Calculated properties

Calculations on a complex of Y at the Hf position and C at the O position (Y_Hf–C_O) in monoclinic hafnium(IV) oxide (charge +2, spin 1/2, on the O site with 3 Hf at a mean 2.08 Å, about C1 symmetry, nucleus: Hf with 7 O at 2.09 to 2.20 Å, 2.92 Å from the atom with the most spin) with PBEsol on HSE06 geometries yield a net spin on the atom (in its Voronoi cell) of 0.013 electrons.